Calculated properties

Crystal & System & Theory & Remark & Result \\
\hline
isolated neutral Ge–Tc diatomic system & lowest electronic state found, spin-unrestricted & scalar-relativistic r2SCAN & - & net number of unpaired spins (0.3 Å apart) 1; net number of unpaired spins (0.35 Å apart) 3; net number of unpaired spins (0.4 Å apart) 3; net number of unpaired spins (0.45 Å apart) 3; net number of unpaired spins (0.5 Å apart) 1; net number of unpaired spins (0.6 Å apart) 1 \\
isolated neutral Ag–Ta diatomic system & lowest electronic state found, spin-unrestricted & scalar-relativistic LDA & unlike r2SCAN's & net number of unpaired spins (0.7 Å apart) 4 \\
isolated neutral N–Sc diatomic system & lowest electronic state found, spin-unrestricted & scalar-relativistic r2SCAN & spin-contaminated, so the true ground state's may differ & net number of unpaired spins (0.125 Å apart) 0.00; net number of unpaired spins (0.15 Å apart) 0.00; net number of unpaired spins (0.2 Å apart) 0.00; net number of unpaired spins (0.25 Å apart) 0.00; net number of unpaired spins (0.3 Å apart) 0.00; net number of unpaired spins (0.35 Å apart) 0.00 \\
isolated neutral Cl–Re diatomic system & lowest electronic state found, spin-unrestricted & scalar-relativistic LDA & unlike r2SCAN's & net number of unpaired spins (1.4 Å apart) 0.00; net number of unpaired spins (1.5 Å apart) 2 \\
isolated neutral Sr–Tl diatomic system & lowest electronic state found, spin-unrestricted & scalar-relativistic LDA & unlike r2SCAN's & net number of unpaired spins (0.6 Å apart) 3; net number of unpaired spins (1.5 Å apart) 1; net number of unpaired spins (2.8 Å apart) 1 \\
an isolated pair of neutral F and Nb atoms & lowest electronic state found, spin-unrestricted & scalar-relativistic PBE0 & unlike r2SCAN's & net number of unpaired spins (0.7 Å apart) 0.00; net number of unpaired spins (1.1 Å apart) 2; net number of unpaired spins (1.2 Å apart) 2; net number of unpaired spins (1.5 Å apart) 2 \\
isolated neutral He–Ba diatomic system & lowest electronic state found, spin-unrestricted & scalar-relativistic LDA & unlike r2SCAN's & net number of unpaired spins (0.7 Å apart) 0.00; net number of unpaired spins (0.8 Å apart) 0.00; net number of unpaired spins (0.9 Å apart) 0.00; net number of unpaired spins (1 Å apart) 0.00; net number of unpaired spins (1.1 Å apart) 0.00 \\
isolated neutral Ca–Fe diatomic system & lowest electronic state found, spin-unrestricted & scalar-relativistic r2SCAN & - & net number of unpaired spins (1.1 Å apart) 0.00; net number of unpaired spins (1.2 Å apart) 0.00; net number of unpaired spins (1.3 Å apart) 0.00; net number of unpaired spins (1.4 Å apart) 2; net number of unpaired spins (1.5 Å apart) 2; net number of unpaired spins (1.6 Å apart) 2 \\